DFT results

According to PBEsol, LaMnO3 (space group P4/mbm) has an average DOS within approximately ±0.2 eV of the Fermi level of 0.245 states/eV per atom, a DOS spin polarization near EF of -21.36 % and a maximum spin magnetic moment on a single atom of 3.007 μ_B. When LaMnO3 (perovskite, Pnma) is measured, the ordered moment is 3.9 μB (for Mn).